DFT results

| formula | system | theory | remark | result |
|---|---|---|---|---|
| an isolated pair of neutral As and Ir atoms | lowest electronic state found, positive if the Ir end is positive | scalar-relativistic r2SCAN | - | electric dipole moment μ(r = 0.8 Å) -2.41 D; electric dipole moment μ(r = 0.9 Å) -1.63 D; electric dipole moment μ(r = 1 Å) -0.73 D; electric dipole moment μ(r = 1.1 Å) -1.91 D; electric dipole moment μ(r = 1.2 Å) -1.95 D; electric dipole moment μ(r = 1.3 Å) -1.34 D |
| amorphous indium gallium oxide with an atomic In:Ga ratio of 1:2 | Ga atom (bonded to 4 O at 1.81 to 1.87 Å), no defects, quench #2 | r²SCAN | such values missed their lab check; a learned potential made the glass | ⁷¹Ga C_Q 16.4 MHz; EFG asymmetry parameter η 0.37 |
| gas-phase DEA channel HfCl(NH2)2 + e⁻ → HfCl(NH2) + NH2⁻ | - | PBE0-D3(BJ)//ωB97X-D3(BJ) | not checked against measurements; the spin-orbit correction may lower a closed shell slightly too much | thermochemical onset at 0 K 3.94 eV |
| gaseous Se(OMe)2 | name: dimethoxoselenium | B2GP-PLYP-D3(BJ)//ωB97X-D3(BJ) | not checked against measurements | vertical ionization potential 8.61 eV; adiabatic ionisation potential (AIP) 8.14 eV; EA_adiab 0.79 eV; E(neutral) − E(anion) at the anion's equilibrium geometry 2.80 eV |